crystal & system & functional & remark & result \\
\hline
hydrogen-terminated silicon (100)-(2×1) with one hydrogen atom at each end of every dimer & band of the bend of SiH bonded to Ru and three Si (the lower in wavenumber of 2 such; one mode per cell) at the reacting site after the step Si-H* + RuCp2 → Si-Ru(C5H5)* + CpH, lateral cell size 1.2 nm² & rev-vdW-DF2 & not checked against measurements; the product may have lower forms & infrared intensity (per cell, field normal to the surface) 0.8 km/mol \\
SiO2(101) (α-cristobalite, 4.9 single silanols/nm²) & band of the O-H stretch of OH bonded to Hf (the highest in wavenumber of 3 such; one mode per cell) at the reacting site before the step Hf-O-H* + SiCl4 → Hf-O-SiCl3* + HCl (earlier: HfCl4 binds at O-H and loses Cl as HCl, then H2O replaces the grafted group's Cl with OH, releasing HCl (three times)), lateral cell size 1.6 nm² & DFT (PBEsol) & not checked against measurements; rough, from few k-points & infrared intensity (per cell, summed over both in-plane directions) 78 km/mol \\
β-Si3N4(0001) with NH2 and NH coverages of 6.0 and 6.0 nm⁻² & band of the scissor of NH2 bonded to Si (3 modes per cell) at the reacting site before the step N-H* + Hf(OMe)4 → N-Hf(OMe)3* + MeOH, lateral cell size 1.5 nm² & DFT (PBEsol) & not checked against measurements & infrared intensity (per cell, field normal to the surface) 91 km/mol \\
H-covered 4H-SiC(0001) with bilayer steps & band of the bend of CH bonded to three Si (2 modes per cell) at the reacting site before the step H* + H* → H2(g) (at an atom of a step's edge and the lower terrace's nearest (C-H and Si-H); with very narrow terraces), 2.6 nm² cell & DFT (PBEsol) & not checked against measurements; rough, from few k-points & infrared intensity (per cell, summed over both in-plane directions) 260 km/mol \\
hydroxyl-covered (0001) face of alpha-Al2O3 with 15.3 bridged OH groups/nm² & band of the umbrella of CH3 bonded to O (mixed with the C-C stretch of CH bonded to two C; one mode per cell) at the reacting site after the step O-H* + Hf(MeCp)2Me(OMe) → O-Hf(MeCp)2(OMe)* + CH4, lateral cell size 1.4 nm² & DFT (PBEsol) & not checked against measurements; the product may have lower forms; rough, from few k-points & infrared intensity (per cell, summed over both in-plane directions) 3.6 km/mol \\
otherwise hydrogen-terminated Ge(110) surface & band of the torsion of SiH bonded to Ge (mixed with the bend of H bonded to Ge and Si; one mode per cell) at the reacting site after the step SiH3* → SiH* + H2(g) (at two bonded surface atoms (Ge-SiH3 and Ge-H)), lateral cell size 1.4 nm² & DFT (PBEsol) & not checked against measurements; the product may have lower forms & infrared intensity (per cell, field normal to the surface) 0.3 km/mol \\